{"formula": "C₂Hf₃NbSi₂", "sg": "P3̄m1, no. 164", "case": "P3̄m1-ordered, unlike-pair fraction 17%", "xc": "WC", "remark": "doubtful: it includes the strain energy of another functional's geometry", "heat of formation [eV atom⁻¹]": -0.80}
{"formula": "LaMnO₆Sb", "sg": "P312, no. 149", "case": "-2% biaxial strain parallel to (0001)", "xc": "PBEsol+SOC", "net spin moment [Bohr magnetons per atom]": 0.33}
{"formula": "Sb2O3", "sg": "P21/m", "case": "at 6 GPa", "xc": "HSE06+D3(BJ)", "calculated minimum direct energy gap [eV]": 3.264, "measured": "Sb2O3 (orthorhombic, Pccn) at ambient pressure: optical gap 3.3 eV"}
{"formula": "Zn5S2Se2Te", "sg": "C2/m", "xc": "SOGGA", "remark": "doubtful: it includes the strain energy of another functional's geometry", "heat of formation [eV atom⁻¹]": -0.38}
{"formula": "Ga₂LaPd₂Pt", "sg": "Cmmm, no. 65", "case": "-1.2% biaxial strain parallel to (010)", "xc": "GGA-PBEsol", "volume per atom [A^3/atom]": 17.6}
{"formula": "C₁₆H₄Br₄N₄", "sg": "P1̄, no. 2", "case": "+1.2% biaxial strain parallel to (100)", "xc": "rVV10", "strain energy [meV atom⁻¹]": 0.482, "average in-plane stress (tensile positive) [GPa]": 0.453}
{"formula": "CaGeN₄SiZn", "sg": "I4̄, no. 82", "case": "-1% biaxial strain parallel to (001)", "xc": "GGA-PBEsol", "strain energy [meV atom⁻¹]": 0.832, "average in-plane stress (tensile positive) [GPa]": -1.101}
{"formula": "Cu₂FeGa", "sg": "P4/mmm, no. 123", "case": "cell parameters taken from FeNi₂Ga", "xc": "GGA-PBEsol", "net spin moment [Bohr magnetons per atom]": 0.38}
{"formula": "BaO₆Ta₂", "sg": "C2/m, no. 12", "xc": "MACE-MPA-0 (machine-learned potential)", "minimum optical phonon frequency ω_min at the Γ point (imaginary modes negative) [cm-1]": 76.12}
{"formula": "MgAu5P", "sg": "P4/mmm", "xc": "PBEsol+D3(BJ)", "density of states N(E) averaged over approximately EF ± 0.2 eV [states/eV per atom]": 0.349}
{"formula": "Co₂Fe₆NiPt", "sg": "P4mm, no. 99", "xc": "MACE-MPA-0 (machine-learned potential)", "Voigt–Reuss–Hill shear modulus [GPa]": 74.18, "Hill-averaged Young's modulus [GPa]": 197.6, "elastic stiffness c11 [GPa]": 262.3, "elastic stiffness c12 [GPa]": 139.4, "elastic stiffness c13 [GPa]": 182.3, "elastic stiffness c33 [GPa]": 235.2}
{"formula": "SrClI", "sg": "C2/m", "case": "on the lattice of CaClI", "xc": "DSH", "calculated minimum direct energy gap [eV]": 6.310}
{"formula": "Mg₂PbS₃", "sg": "P3̄m1, no. 164", "xc": "DFT-LDA", "remark": "doubtful: it includes the strain energy of another functional's geometry", "heat of formation [eV atom⁻¹]": -1.22}
{"formula": "hexagonal FeGe", "case": "-1.5% axial strain in the [0001] direction", "xc": "GGA-PBEsol", "density of states N(E) averaged over approximately EF ± 0.2 eV [states/eV per atom]": 0.850, "spin polarisation near the Fermi level [%]": -59.96, "highest spin moment of any atom [μB]": 1.305, "strain energy [meV atom⁻¹]": 2.809, "σ (uniaxial, tension positive) [GPa]": -3.883, "measured": "unstrained FeGe (hexagonal, P6/mmm): ordered moment 1.67 μB (for Fe, 4.2 K)"}
{"formula": "LiNO₃", "sg": "R3̄c, no. 167", "case": "+1.5% axial strain in the [11̄00] direction", "xc": "WC", "remark": "doubtful", "hole conductivity effective mass (directional harmonic mean) [m0]": 3.521}
{"formula": "AgBa₄NiO₈", "sg": "Cmmm, no. 65", "xc": "GGA-PBEsol", "density of states N(E) averaged over approximately EF ± 0.4 eV [states/eV per atom]": 0.750, "spin polarisation near the Fermi level [%]": -19.31, "highest spin moment of any atom [μB]": 0.286}